Computed values

PBE run on InCuAu2 (space group #123) finished: electronic DOS in a window of about ±0.2 eV centered on the Fermi energy = 0.301 states/eV per atom, ⟨vF⟩ = 11.45 10⁵ m/s
MS2 run on NiRuGe2 (space group #123) finished: electronic DOS in a window of about ±0.2 eV centered on the Fermi energy = 0.502 states/eV per atom